First-principles data

* gas-phase dissociation BMe2(NiPr2) → BMe(NiPr2) + CH3: PBE0-D3(BJ)//ωB97X-D3(BJ) (remark: not checked against measurements) bond dissociation energy at 0 K 4.08 eV